Calculated properties

r2SCAN+rVV10 predicts that YBiTe (P4/nmm) has an energy of formation of -1.20 eV per atom.

r2SCAN meta-GGA predicts that orthorhombic InKCl2F2 (Cmcm, No. 63) has an energy of formation of -2.33 eV per atom.

r2SCAN meta-GGA gives cubic Mg2Sb (F-43m, No. 216) an energy of formation of -0.09 eV per atom.

r2SCAN meta-GGA predicts that orthorhombic GeOsS (Pmn2_1, No. 31) has an energy of formation of -0.31 eV per atom.

r2SCAN+rVV10 predicts that PtWO4 (Cmm2) has an energy of formation of -1.48 eV per atom.

r2SCAN+rVV10 gives orthorhombic LiGeBr3 (Pna2_1, No. 33) an energy of formation of -1.02 eV per atom.

HSE06+D3 predicts that monoclinic BiBr3 (bismuth(III) bromide) (P2_1/c, No. 14) has an energy of formation of -0.75 eV per atom. Measurements on it find a formation enthalpy of -63 kcal/mol (298 K).

r2SCAN+rVV10 predicts that tetragonal RhSc2O2 (I4/mmm, No. 139) has an energy of formation of -2.39 eV per atom.